At the r2SCAN+U and HSE06 level, Cr<sub>3</sub>Ti<sub>4</sub>(PO<sub>4</sub>)<sub>6</sub> [P-1] shows a total (electronic + ionic) dielectric constant of 9.
According to hybrid DFT (HSE06), electrons in Li3PrSb2 [P-3m1] has a peak τ-scaled power factor σS²/τ at 600 K under the constraint abs(S) ≥ 100 μV K⁻¹ of 28 ×10¹⁰ W/(m K² s) and a peak τ-scaled power factor σS²/τ at 900 K under the constraint abs(S) ≥ 100 μV K⁻¹ of 61 ×10¹⁰ W/(m K² s).
According to DFT (r2SCAN), Ag2MgSnS4 [P-42m] has an electronic contribution to the dielectric constant of 5.96, an ε<sub>ionic</sub> of 2.50, a refractive index of 2.44, an optical anisotropy Δn of 0.132, a normal-incidence reflectivity from ε<sub>∞</sub> of 0.176 and an optical polarizability of 28.4 Å³ per formula unit.
At the DFT (r2SCAN) level, Al4SiC4 [P63mc] shows a compressive thermal stress along a per unit temperature rise in a fixed cell at 300 K of 2.2 MPa/K, a ∂P<sub>b</sub>/∂T at constant strain at 300 K of 2.2 MPa/K and a temperature derivative of thermal pressure in the c direction at 300 K of 3.0 MPa/K.
According to DFT (r2SCAN), LaAu<sub>2</sub>(SO<sub>4</sub>)<sub>4</sub> [C2/m] has a mean on-site interatomic force constant (IFC) for La of 158 N/m, a mean on-site interatomic force constant (IFC) for Au of 346 N/m, a mean on-site interatomic force constant (IFC) for S of 1180 N/m and a mean on-site interatomic force constant (IFC) for O of 364 N/m.
At the r2SCAN + SOC level, Ag<sub>3</sub>PSe<sub>4</sub> [I-42m] (remark: The undoped crystal's own electrons and holes change the coefficient by 10 μV/K or more up to 10¹⁸ per cm³ at 600 K and up to 10¹⁹ at 900 K, and the second set's often at heavier doping and lower temperature too. Those values, of which some even have their sign reversed, hang on the gap, and on giving electrons and holes the same relaxation time. r2SCAN usually makes a gap too narrow. HSE06 gives these bands a gap of 1.29 eV) shows an intrinsic thermopower at 600 K with a scattering rate proportional to the density of states of -475 uV/K and an intrinsic thermopower at 900 K with a scattering rate proportional to the density of states of -291 uV/K.
According to DFT (r2SCAN), tungsten dioxydichloride [Pmc2<sub>1</sub>] (remark: signs depend on the cell's orientation) has a second-order NLO tensor element d<sub>33</sub> of -13.8 pm/V, a second-order NLO tensor element d<sub>31</sub> of -1.42 pm/V and a second-order NLO tensor element d<sub>32</sub> of -0.73 pm/V.
At the r2SCAN + SOC level, hole-type charge carriers in Cd<sub>3</sub>Te<sub>2</sub>Se [Cc] (remark: The undoped crystal's own electrons and holes change the coefficient by 10 μV/K or more up to 10¹⁸ per cm³ at 900 K, and the second set's often at heavier doping and lower temperature too. Those values hang on the gap, and on giving electrons and holes the same relaxation time. r2SCAN usually makes a gap too narrow. HSE06 gives these bands a gap of 1.23 eV) shows a Seebeck coefficient S at T = 900 K and doping concentration 1e+18 cm⁻³ of 592 uV/K, a Seebeck coefficient S at T = 900 K and doping concentration 1e+19 cm⁻³ of 445 uV/K, a Seebeck coefficient S at T = 900 K and doping concentration 1e+20 cm⁻³ of 254 uV/K and a Seebeck coefficient S at T = 900 K and doping concentration 1e+21 cm⁻³ of 96 uV/K.
At the r2SCAN+rVV10 level, YPaS<sub>4</sub> [C2/m] (300 K) shows an a-axis lattice thermal conductivity of 3.8 W m-1 K-1, a b-direction phonon thermal conductivity k<sub>ph</sub> of 13 W m-1 K-1 and a lattice part of the thermal conductivity along c of 9.6 W m-1 K-1.
According to r2SCAN + SOC, hole-type charge carriers in Ag<sub>2</sub>CdSnSe<sub>3</sub>S [Cm] (remark: The undoped crystal's own electrons and holes change the coefficient by 10 μV/K or more up to 10¹⁹ per cm³ at 600 K and up to 10²⁰ at 900 K, and the second set's often at heavier doping and lower temperature too. Those values, of which some even have their sign reversed, hang on the gap, and on giving electrons and holes the same relaxation time. r2SCAN usually makes a gap too narrow. HSE06 gives these bands a gap of 0.81 eV) has a Seebeck coefficient S at T = 300 K and doping concentration 1e+18 cm⁻³ of 472 uV/K, a Seebeck coefficient S at T = 300 K and doping concentration 1e+19 cm⁻³ of 287 uV/K, a Seebeck coefficient S at T = 300 K and doping concentration 1e+20 cm⁻³ of 144 uV/K and a Seebeck coefficient S at T = 300 K and doping concentration 1e+21 cm⁻³ of 73 uV/K.
According to r2SCAN+rVV10, PtSe<sub>2</sub>O<sub>5</sub> [C2/c] (remark: without LO-TO splitting) has an ω<sub>max</sub>(Γ) of 819 cm⁻¹.
According to DFT (r2SCAN), swedenborgite NaBe<sub>4</sub>SbO<sub>7</sub> (remark: without LO-TO splitting) has an ω<sub>max</sub>(Γ) of 987 cm⁻¹.
At the HSE06 + SOC level, conduction electrons in okayamalite (Ca<sub>2</sub>SiB<sub>2</sub>O<sub>7</sub>) shows a Seebeck coefficient S at T = 300 K and doping concentration 1e+18 cm⁻³ of -419 uV/K, a Seebeck coefficient S at T = 300 K and doping concentration 1e+19 cm⁻³ of -227 uV/K and a Seebeck coefficient S at T = 300 K and doping concentration 1e+20 cm⁻³ of -78 uV/K.
According to r2SCAN+rVV10, AgSO<sub>4</sub>·H<sub>2</sub>O [P-1] has a mean on-site interatomic force constant (IFC) for Ag of 185 N/m, a mean on-site interatomic force constant (IFC) for H of 248 N/m, a mean on-site interatomic force constant (IFC) for S of 1113 N/m and a mean on-site interatomic force constant (IFC) for O of 386 N/m.
According to DFT (r2SCAN), MgCu2 [Fd-3m] has a lattice vibrational free energy at 50 K of 32 meV/atom, a lattice vibrational free energy at 100 K of 29 meV/atom, a lattice vibrational free energy at 200 K of 13 meV/atom, a lattice vibrational free energy at 298 K of -15 meV/atom, a lattice vibrational free energy at 600 K of -143 meV/atom and a lattice vibrational free energy at 1000 K of -372 meV/atom.
According to DFT (r2SCAN), Cu<sub>2</sub>CdSiSe<sub>4</sub> [Pmn2<sub>1</sub>] (300 K) has a force from third-order IFCs as % of that from second-order IFCs at classical thermal displacements of 22, a percentage of the inverse lifetime of heat-carrying phonons due to four-phonon collisions of 14 and a coherences' conductivity κ<sub>C</sub> as a percentage of total lattice thermal conductivity of 4.
According to r2SCAN + SOC, electrons in Sb2Se3 [R-3c] (remark: The undoped crystal's own electrons and holes change the coefficient by 10 μV/K or more up to 10¹⁹ per cm³ at 300 K, up to 10²⁰ at 600 K and up to 10²⁰ at 900 K, and the second set's often at heavier doping and lower temperature too. Those values hang on the gap, and on giving electrons and holes the same relaxation time. r2SCAN usually makes a gap too narrow. HSE06 gives these bands a gap of 0.30 eV) has a Seebeck coefficient S at T = 600 K and doping concentration 1e+18 cm⁻³ of -49 uV/K, a Seebeck coefficient S at T = 600 K and doping concentration 1e+19 cm⁻³ of -127 uV/K, a Seebeck coefficient S at T = 600 K and doping concentration 1e+20 cm⁻³ of -216 uV/K and a Seebeck coefficient S at T = 600 K and doping concentration 1e+21 cm⁻³ of -81 uV/K.
At the DFT (r2SCAN) level, beta-CeZnPO (600 K) shows a κ<sub>L</sub> ∥ a (within one 100 nm grain) of 2.9 W m-1 K-1, a lattice contribution to the thermal conductivity along b within one grain of size 100 nm of 2.9 W m-1 K-1 and a c-axis κ<sub>ph</sub> within one 100 nm crystallite of 1.6 W m-1 K-1.
At the DFT (r2SCAN) level, Ga4Sb3As [I-42m] shows a (∂E<sub>g</sub>/∂T)_V at 300 K of -0.19 meV/K, a constant-volume zero-point band-gap renormalisation of -21 meV and a phonon-induced band gap shift at 300 K (fixed lattice, including zero-point motion) of -66 meV.
According to DFT (r2SCAN), RhTaO<sub>4</sub> [I4<sub>1</sub>md] (600 K) has a median phonon MFP for thermal transport of 34 nm, a median group velocity v<sub>g</sub> of the heat carriers of 2.9 km s⁻¹ and a median lifetime of the phonons responsible for heat conduction of 8.7 ps.
According to DFT (r2SCAN), Y<sub>2</sub>TeO<sub>6</sub> [P321] (remark: has imaginary modes) has a minimum phonon frequency (negative if imaginary) of -29 cm⁻¹ and a maximum phonon frequency of 767 cm⁻¹.
At the r2SCAN and HSE06 level, Na2AgF4 [P21/c] shows a frequency ω of the strongest infrared-active mode of 409 cm⁻¹, an infrared intensity I<sub>IR</sub> of the strongest IR-active phonon of 258 km/mol, a total infrared absorption intensity of 1120 km/mol and a highest LO frequency of the IR-active modes of 496 cm⁻¹.
At the r2SCAN+rVV10 and r2SCAN level, ordered GaSb<sub>0.25</sub>As<sub>0.75</sub> [P-43m] shows a mean longitudinal optical phonon energy of 34 meV.
According to DFT (r2SCAN), alpha-lithium orthoborate (300 K) has a frequency at which the normalised accumulated lattice thermal conductivity for 100 nm crystallites reaches 50% of 104 cm⁻¹ and a frequency at which the normalised accumulated lattice thermal conductivity for 100 nm crystallites reaches 90% of 253 cm⁻¹.